First-principles data

formula; system; functional; result
low-cristobalite SiO2(101) carrying 4.9 single silanol (≡Si–OH) sites per nm²; "etch step (*O)3SiF + H2O(g) → (*O)2SiF(OH) + *OH (H2O breaking the Si-O back bond; biaxially strained by -4%), simulation box with 1.50 nm² in-plane area"; r2SCAN+rVV10; "Si-O distance at the transition state (a bond that the reaction forms) 1.80 Å; O-H distance at the transition state (a bond that the reaction forms) 1.32 Å; scissile O–H bond length in the transition structure 1.13 Å; scissile Si–O bond length in the transition structure 2.00 Å; lower bound for the imaginary wavenumber at the transition state 734 1/cm"
Cl/NH-terminated β-Si3N4(0001) (6.0 Cl/nm², 6.0 NH/nm²); etch step (*N)2(*NH)SiCl + H2O(g) → (*N)2SiCl(OH)···*NH2 (H2O adding across the Si-N back bond (to *NH)), simulation box with 1.50 nm² in-plane area; r2SCAN+rVV10; "Si-O distance at the transition state (a bond that the reaction forms) 1.88 Å; N-H distance at the transition state (a bond that the reaction forms) 1.24 Å; scissile O–H bond length in the transition structure 1.22 Å; lower bound for the imaginary wavenumber at the transition state 1010 1/cm"